Computed values

Within HSE06, the nitrogen-nitrogen pair (N_O–N_O) in MgO (Fm-3m) (remark: N_O–N_O(+4) may not be converged; shallow levels aren't counted) is found to have a q_max (most positive stable charge) of 4 e.